Simulation summary

The (110) surface of YbPdBi (F-43m) (4.7 Å film) was studied in r²SCAN (remark: doubtful), where its density of states within about 0.2 eV of the Fermi level equals 4.791 states/eV per atom.
Within HSE, a (0001) film of Ag4Cu intermetallic (film thickness ~11 Å, {111}-oriented with respect to the parent cubic axes, Li in place of the outermost Ag) is found to have a calculated band gap of 0.00 eV.
Within r²SCAN, monoclinic MgSnGeO3 (Cm) is found to have a mean distance from Sn to its 4 nearest neighbours of 2.179 Å and a mean distance from Ge to its 4 nearest neighbours of 2.053 Å.
The (001) surface of monoclinic scandium zirconium nitride (Sc2Zr2N3) (C2/m) (film thickness 16.3 Å) was studied in r2SCAN+SOC, where its work function equals 3.48 eV.
Nb4Mo2SiGe3 (Amm2) was studied in PET-OMat-S (machine-learned potential), where its volume equals 16.3 Å³ per atom.
The (11-20) surface of Y2PdSe (R-3m) (3.9 Å film) was studied in GGA-PBEsol, where its work function equals 3.49 eV.
Bi replacing W (BiW) in tetragonal NbW2MoCo8 intermetallic (P-4m2) (1 out of 4) was studied in GGA-PBEsol (remark: doubtful: two programs disagree under PBEsol), where its net spin moment of the cell equals 1.998 μB.
Within GGA-PBEsol, tetragonal calcium magnesium cadmium telluride (CaMg2CdTe4) (I4/mmm) is found to have a formation energy of -0.85 eV per atom.